Simulation summary

1. LaRh2PtB in P4/mmm, neutral Pt vacancy, 30-atom cell: r2SCAN average DOS within approximately ±0.4 eV of the Fermi level 0.228 states/eV per atom
2. (100)-oriented La₄InTe₃ surface in #139, slab thickness = 6.4 Å: BLYP average DOS within approximately ±0.2 eV of the Fermi level 0.624 states/eV per atom
3. TiGa in I41/amd, (001) surface, 19.2 Å film: SCAN+rVV10 (remark: doubtful: it includes the strain energy of another functional's geometry) surface formation energy 1.75 J/m^2
4. IrSb2 in P21/c, (010) surface, 6.6 Å film: LDA calculated direct band gap 0.386 eV
5. Ga3Al3B2P8 in R3m, Se substituting for P (site 1 of 8), 1 in 24: PBEsol substitution energy 0.39 eV
6. BaSn₂Te₃ in #26, neutral tellurium self-interstitial (Teᵢ), 24-atom host supercell: HSE06 calculated max. energy gap near EF 0.842 eV, calculated E_LUMO − E_HOMO 0.842 eV
7. In₈P₆AsSb in #6, neutral phosphorus-site vacancy (V_P) (site 4 of 6), 32-atom host supercell: r2SCAN mean outward displacement of first-shell atoms from the defect site -0.103 Å, largest displacement magnitude among host-lattice atoms 0.333 Å
8. BeHg4S5 in I-4: SevenNet-0 (machine-learned potential) Hill shear modulus 18.10 GPa, VRH Young's modulus 48.67 GPa, c11 69.82 GPa, c12 39.12 GPa, c13 45.21 GPa, c33 70.15 GPa
9. (112̄0)-oriented Co₄PdNi surface in #187, slab thickness = 7.6 Å: r2SCAN net spin moment 1.47 Bohr magnetons per atom
10. Al₂AsN in #8: BLYP formation energy referenced to the P63mc phases of AlN and AlAs 253.6 meV atom⁻¹
11. CaLa₂Zn in #123, neutral lanthanum self-interstitial (Laᵢ), vs. pure elements, 32 atoms/cell: vdW-DF3-opt2 (remark: doubtful: it includes the strain energy of another functional's geometry) defect formation energy 1.25 eV
12. TiMn₂Ga₅ in #139: r2SCAN calculated band gap Eg 0.00 eV
13. (100)-oriented Ca₂Pd₂Cu surface in #71, slab thickness = 4.2 Å: PBEsol vacuum work function 3.37 eV
14. Hg₂Zn₂Se₃Te in #160, neutral zinc-site vacancy (V_Zn) (site 2 of 2), 32-atom host supercell: vdW-DF2 (remark: doubtful) net spin magnetic moment per cell 0.219 μ_B, largest on-site spin moment 0.049 μ_B
15. LaIr2Al2 in P4/nmm: PET-OMat-S (machine-learned potential) formation energy -0.90 eV per atom
16. ZrCo2P2 in I4/mmm, (100) surface, 3.7 Å film: PBEsol vacuum work function 4.81 eV
17. GeSi₁₁ in #42, gallium substituting for silicon (Ga_Si) (site 6 of 8), substitution level 1/33: r2SCAN cell parameter a 3.877 Å, unit-cell parameter b 9.417 Å, c-axis lattice parameter 28.30 Å, mean dopant-site bond length (CN = 4) 2.402 Å, ΔV/V (per-atom volumes) 0.212 %
18. (010)-oriented Cu₄ZnAl surface in #12, slab thickness = 3.5 Å: HSE06 (remark: doubtful) average DOS within approximately ±0.2 eV of the Fermi level 0.430 states/eV per atom
19. BaNbP₂O₈ in #12, chlorine substituting for oxygen (Cl_O) (site 2 of 3), substitution level 1/24: r2SCAN+D3(BJ) (remark: doubtful: the average over energy may be far from the value at the Fermi level itself, and can even change the other way) average DOS within approximately ±0.4 eV of the Fermi level 0.474 states/eV per atom
20. Cs2LiFeCl6 in Fm-3m, (110) surface, 14.1 Å film: r2SCAN+rVV10 (remark: not the ground state; doubtful: it includes the strain energy of another functional's geometry) surface formation energy 0.30 J/m^2
21. (0001)-oriented GaP surface in #166, slab thickness = 12.7 Å: r2SCAN vacuum work function 4.61 eV [observed: GaP (F-43m): work function 4.7 eV]
22. Pd2Sn4Sb in R-3m, neutral Sb-on-Pd antisite, 28-atom cell: HISS average DOS within approximately ±0.4 eV of the Fermi level 0.340 states/eV per atom
23. CsRbLi₂Br₄ in #44: TASK (remark: doubtful) reciprocal of the direction-averaged inverse hole effective mass 1.362 m0
24. (100)-oriented Ti₂TaNb₈ surface in #12, slab thickness = 11.6 Å: BEEF-vdW (remark: doubtful: it includes the strain energy of another functional's geometry) surface formation energy 2.30 J/m^2
25. karrooite (MgTi2O5) in Cmcm, Ag substituting for Mg, 1 in 6: r2SCAN+rVV10 net spin magnetic moment per cell 1 μ_B, largest on-site spin moment 0.481 μ_B
26. CaMg₂Rh in #63: HSE06 average DOS within approximately ±0.4 eV of the Fermi level 0.387 states/eV per atom
27. Pd3AuSn2Sb6 in R-3, (0001) surface, 3.8 Å film: HSE06 calculated band gap Eg 0.00 eV
28. Pt₃Se₄ in #141, nickel substituting for platinum (Ni_Pt) (6-fold site), substitution level 1/12: r2SCAN average DOS within approximately ±0.4 eV of the Fermi level 0.351 states/eV per atom
29. BiSbSeTe₂ in #166, 2D form, 2-layer: r2SCAN+D3(BJ) conduction-band effective mass 0.10 m0
30. Ti3Ir4In in P4/mmm, Cd substituting for In, 1 in 4: r2SCAN+SOC substitution energy 0.48 eV
31. BiSbSe₂Te in #11, 2D form, layer count 1: HISS+SOC calculated band gap Eg 1.01 eV [observed: bulk BiSbSe2Te (phase not stated): band gap 0.3 eV (single crystal, approximate, bulk gap of topological insulator)]
32. TaPd₆Te in #123, copper substituting for palladium (Cu_Pd) (next to 8 Pd and 4 Ta), substitution level 1/24: PBEsol substitution energy 0.47 eV